compound	case	method	remark	result
amorphous SiO<sub>2</sub> with a surface OH density of 4.1 nm⁻²	etch step (*O)3SiF + HF(g) + MeOH(g) → (*O)2SiF2 + *OH + CH3OH(g) (HF breaking the Si-O back bond, with MeOH as the proton's relay), Si site with initial bond lengths Si-F 1.58 Å and Si-O 1.60, 1.61, 1.63 Å, breaking the 1.63 Å bond, 1.45 nm² cell	HSE06-D3(BJ)//r²SCAN+rVV10 with a CCSD(T) cluster correction	not checked against measurements; one patch of a glass that a learned potential made; one site of one small amorphous model; the reference surface relaxed to a lower form; the surface is metastable, as it has a lower form	ΔE<sub>ads</sub> of the co-adsorbed reactant pair (negative if favorable) -1.18 eV; energy of the separated products relative to the separated reactants -1.28 eV; reaction energy ΔE<sub>r</sub> (free reactants to adsorbed products, desorption excluded) -1.99 eV; desorption energy of the gas-phase product 0.70 eV
amorphous Si<sub>3</sub>N<sub>4</sub> surface terminated with 4.3 NH<sub>2</sub> and 4.3 NH per nm²	etch step (*N)2SiF2 + HF(g) + HF(g) → (*N)SiF3 + *NH + HF(g) (HF breaking the Si-N back bond, with a second HF as the proton's relay; once the site has reacted with 1 HF), Si site with initial bond lengths Si-F 1.59, 1.60 Å and Si-N 1.71, 1.73 Å, breaking the 1.71 Å bond, 1.16 nm² cell	rev-vdW-DF2//r²SCAN+rVV10	not checked against measurements; a proton is already shared or passed in the adsorbed state; one patch of a glass that a learned potential made; one site of one small amorphous model; the surface is metastable, as it has a lower form	ΔE<sub>ads</sub> of the co-adsorbed reactant pair (negative if favorable) -1.55 eV
Ge(100)-(2×1), with one SH and one H on each dimer, and every SH on the same side of the row	etch step (*Ge)2(*GeH)Ge(SH) + H2O(g) + H2O(g) → (*Ge)(*GeH)Ge(OH)(SH) + *GeH + H2O(g) (H2O breaking the Ge-Ge back bond, with a second H2O as the proton's relay), at a site where one Ge atom starts bonded to S at 2.26, Ge at 2.45, Ge at 2.46, Ge at 2.50 Å, 1.28 nm² cell	RPBE//r²SCAN+rVV10	not checked against measurements	pre-reaction coadsorption energy of both molecules, negative when bound -0.14 eV; net reaction energy including product desorption, relative to the separated reactants 1.20 eV; overall reaction energy at the most favorable site found, separated reactants to separated products 1.08 eV; energy of the adsorbed products relative to the separated reactants, before desorption 1.19 eV